First-principles data

When Sn₂GeC in P4̄m2 is calculated with PBE, the density is 5.946 g/cm³, the mean distance to the nearest neighbour is 2.381 Å, the mean distance from C to its 4 nearest neighbours is 2.309 Å and the mean distance from Ge to its 4 nearest neighbours is 2.597 Å.
When GaMg₂CuS₄ in I4̄2m is calculated with PBEsol, the density is 3.167 g/cm³, the mean distance to the nearest neighbour is 2.329 Å, the lattice constant a is 5.457 Å, the lattice constant c is 10.92 Å and the mean distance from Mg to its 4 nearest neighbours is 2.428 Å.
We ran PBE on RbCsTeBr₆ in F4̄3m and found that its density is 3.891 g/cm³, its mean distance to the nearest neighbour is 3.011 Å, its lattice constant a is 11.21 Å, its mean distance from Rb to its 12 nearest neighbours is 3.964 Å and its mean distance from Cs to its 12 nearest neighbours is 3.964 Å.
We ran r2SCAN on NbZr₃HfN₅ in Imm2 and found that its density is 8.740 g/cm³, its mean distance to the nearest neighbour is 2.246 Å, its lattice constant a is 3.204 Å, its lattice constant b is 4.545 Å, its lattice constant c is 16.05 Å and its mean distance from Zr to its 6 nearest neighbours is 2.276 Å.
When GaAlSc₄N₆ in Cmmm is calculated with PBEsol, the density is 4.731 g/cm³, the mean distance to the nearest neighbour is 2.122 Å, the lattice constant a is 4.401 Å, the lattice constant b is 13.07 Å, the lattice constant c is 4.400 Å and the mean distance from Ga to its 6 nearest neighbours is 2.186 Å.
When Cd₅ZnS₆ in P31m is calculated with PBE, the density is 4.535 g/cm³, the mean distance to the nearest neighbour is 2.481 Å, the lattice constant a is 7.168 Å, the lattice constant c is 6.745 Å, the mean distance from Cd to its 4 nearest neighbours is 2.567 Å and the mean distance from Zn to its 4 nearest neighbours is 2.377 Å.
When Re3WS6Se2 in P3m1 is calculated with PBE+D3(BJ), the density is 8.530 g/cm³, the mean distance to the nearest neighbour is 2.414 Å, the lattice constant a is 3.192 Å, the lattice constant c is 24.11 Å, the mean distance from W to its 6 nearest neighbours is 2.468 Å and the mean distance from Re to its 6 nearest neighbours is 2.417 Å.
When Ga₂Co₂ZnMn₃N₂ in Fmmm is calculated with PBE (remark: doubtful), the density is 7.499 g/cm³, the mean distance to the nearest neighbour is 2.071 Å, the lattice constant a is 7.565 Å, the lattice constant b is 7.631 Å, the lattice constant c is 7.910 Å and the mean distance from Mn to its 2 nearest neighbours is 1.903 Å.
When Li2CrO4 in Cmcm is calculated with PBEsol, the density is 2.899 g/cm³, the mean distance to the nearest neighbour is 1.749 Å, the lattice constant a is 5.654 Å, the lattice constant b is 8.431 Å, the lattice constant c is 6.243 Å and the mean distance from Li to its 4 nearest neighbours is 2.067 Å. In experiments on Li2CrO4 (phenacite structure, R-3), the density is 2.426 g/cm³.
When Zn₃Hg₃TeS₂Se₃ in P31m is calculated with PBE, the density is 6.375 g/cm³, the mean distance to the nearest neighbour is 2.500 Å, the lattice constant a is 7.287 Å, the lattice constant c is 6.948 Å, the mean distance from S to its 4 nearest neighbours is 2.523 Å and the mean distance from Te to its 4 nearest neighbours is 2.765 Å.
We ran PBE+D3(BJ) on W2Se3S in Cm and found that its density is 9.134 g/cm³, its mean distance to the nearest neighbour is 2.470 Å, its lattice constant a is 12.77 Å, its lattice constant b is 3.253 Å, its lattice constant c is 5.630 Å and its β of the conventional cell is 98.28 °.
We ran PBEsol on Cu3TaSeS3 in R3m and found that its density is 5.530 g/cm³, its mean distance to the nearest neighbour is 2.326 Å, its lattice constant a is 7.819 Å, its lattice constant c is 9.303 Å, its mean distance from S to its 4 nearest neighbours is 2.321 Å and its mean distance from Se to its 4 nearest neighbours is 2.462 Å.
When ordered In₀.₈Al₀.₂P₀.₆Sb₀.₃As₀.₁ in Pm is calculated with LDA, the density is 4.990 g/cm³, the mean distance to the nearest neighbour is 2.540 Å, the lattice constant a is 7.258 Å, the lattice constant b is 4.231 Å, the lattice constant c is 17.48 Å and the β of the conventional cell is 97.72 °.
We ran PBEsol on Cd2SO in P-4m2 and found that its density is 5.696 g/cm³, its mean distance to the nearest neighbour is 2.289 Å, its mean distance from O to its 4 nearest neighbours is 2.223 Å and its mean distance from S to its 4 nearest neighbours is 2.487 Å.
When ordered Al₀.₅Ga₀.₅I₃O₉ in P3 is calculated with r2SCAN, the density is 5.050 g/cm³, the mean distance to the nearest neighbour is 1.824 Å, the lattice constant a is 9.062 Å, the lattice constant c is 5.299 Å, the mean distance from Al to its 6 nearest neighbours is 1.905 Å and the mean distance from Ga to its 6 nearest neighbours is 1.975 Å.
When ordered Sn₀.₅Si₂Ge₀.₅N₄ in Pm is calculated with r2SCAN, the density is 4.233 g/cm³, the mean distance to the nearest neighbour is 1.755 Å, the lattice constant a is 7.822 Å, the lattice constant b is 3.010 Å, the lattice constant c is 7.945 Å and the β of the conventional cell is 119.3 °.
We ran PBE on Pb3SnTe2S2 in P4/mmm and found that its density is 7.082 g/cm³, its mean distance to the nearest neighbour is 3.122 Å, its lattice constant a is 4.434 Å, its lattice constant c is 12.64 Å, its mean distance from S to its 6 nearest neighbours is 3.143 Å and its mean distance from Te to its 6 nearest neighbours is 3.143 Å.
We ran PBE+D3(BJ) on Cd₂MgCl₆ in P3̄1m and found that its density is 3.529 g/cm³, its mean distance to the nearest neighbour is 2.551 Å, its lattice constant a is 6.542 Å, its lattice constant c is 5.863 Å, its mean distance from Mg to its 6 nearest neighbours is 2.523 Å and its mean distance from Cd to its 6 nearest neighbours is 2.646 Å.
When ordered In₀.₇₅Ga₀.₂₅Te in I422 is calculated with PBE, the density is 5.930 g/cm³, the mean distance to the nearest neighbour is 3.040 Å, the lattice constant a is 8.483 Å, the lattice constant c is 7.196 Å, the mean distance from In to its 4 nearest neighbours is 3.101 Å and the mean distance from Ga to its 4 nearest neighbours is 3.582 Å.
When Mo₃Ta in Fm3̄m is calculated with PBEsol, the density is 12.30 g/cm³, the mean distance to the nearest neighbour is 2.739 Å, the lattice constant a is 6.325 Å, the mean distance from Mo to its 8 nearest neighbours is 2.739 Å and the mean distance from Ta to its 8 nearest neighbours is 2.739 Å.
When ordered Cs₀.₇₅K₀.₂₅F in Pm3̄m is calculated with r2SCAN, the density is 4.171 g/cm³, the mean distance to the nearest neighbour is 2.946 Å, the lattice constant a is 5.892 Å, the mean distance from Cs to its 6 nearest neighbours is 2.946 Å and the mean distance from K to its 6 nearest neighbours is 2.946 Å.
We ran r2SCAN+D3(BJ) on AsP in R3m and found that its density is 4.692 g/cm³, its mean distance to the nearest neighbour is 2.412 Å, its mean distance from As to its 3 nearest neighbours is 2.412 Å and its mean distance from P to its 3 nearest neighbours is 2.412 Å.
We ran r2SCAN on ordered Ba₀.₅Sr₁.₅S₃ in Imm2 and found that its density is 3.724 g/cm³, its mean distance to the nearest neighbour is 2.642 Å, its lattice constant a is 5.842 Å, its lattice constant b is 5.872 Å, its lattice constant c is 15.40 Å and its mean distance from Ba to its 5 nearest neighbours is 3.121 Å.
We ran PBEsol on ordered CsPbCl₁.₅I₀.₅Br in Pmm2 and found that its density is 4.535 g/cm³, its mean distance to the nearest neighbour is 3.060 Å, its lattice constant a is 5.576 Å, its lattice constant b is 6.082 Å, its lattice constant c is 11.59 Å and its mean distance from Br to its 2 nearest neighbours is 3.018 Å.
When ordered AlP₀.₅Sb₀.₅ in Pmm2 is calculated with PBEsol, the density is 3.502 g/cm³, the mean distance to the nearest neighbour is 2.461 Å, the lattice constant a is 4.108 Å, the lattice constant b is 12.45 Å, the lattice constant c is 5.749 Å and the mean distance from P to its 4 nearest neighbours is 2.416 Å.
We ran PBEsol on AgLiNa₂Cl₄ in R3̄m and found that its density is 3.124 g/cm³, its mean distance to the nearest neighbour is 2.695 Å, its lattice constant a is 3.850 Å, its lattice constant c is 37.59 Å, its mean distance from Li to its 6 nearest neighbours is 2.624 Å and its mean distance from Na to its 6 nearest neighbours is 2.769 Å.
We ran r2SCAN+D3(BJ) on B₂NAs in P1 and found that its density is 4.321 g/cm³, its mean distance to the nearest neighbour is 1.641 Å and its mean distance from As to its 4 nearest neighbours is 2.021 Å.
When Sn₂AuCuMg₂ in P4̄m2 is calculated with PBE, the density is 6.981 g/cm³, the mean distance to the nearest neighbour is 2.720 Å, the mean distance from Cu to its 8 nearest neighbours is 2.725 Å and the mean distance from Au to its 8 nearest neighbours is 2.805 Å.
When Zn₅CdS₆ in P3m1 is calculated with LDA, the density is 4.508 g/cm³, the mean distance to the nearest neighbour is 2.307 Å, the lattice constant a is 3.782 Å, the lattice constant c is 18.79 Å and the mean distance from S to its 4 nearest neighbours is 2.329 Å.
When Ta₂ScYO₈ in P2 is calculated with PBEsol, the density is 7.148 g/cm³, the mean distance to the nearest neighbour is 1.965 Å, the lattice constant a is 4.961 Å, the lattice constant b is 5.652 Å, the lattice constant c is 5.178 Å and the β of the conventional cell is 93.41 °.
When FeBiLaScO₆ in R3 is calculated with PBEsol (remark: not the ground state), the density is 7.091 g/cm³, the mean distance to the nearest neighbour is 2.071 Å, the lattice constant a is 5.652 Å, the lattice constant c is 13.83 Å, the mean distance from Bi to its 6 nearest neighbours is 2.381 Å and the mean distance from La to its 6 nearest neighbours is 2.491 Å.
We ran PBEsol on ZnGeHf₂O₆ in R3 and found that its density is 8.156 g/cm³, its mean distance to the nearest neighbour is 2.056 Å, its lattice constant a is 5.419 Å and its mean distance from Hf to its 6 nearest neighbours is 2.081 Å.